Simulation summary

We ran r2SCAN meta-GGA on BaSrRu2O6 in No. 44 (remark: doubtful: two programs disagree under PBEsol) and found that its 589 nm reflectivity is 15.55 %, its Im(ñ) at 589 nm is 0.685 and its Im(ñ) at 193 nm is 1.049.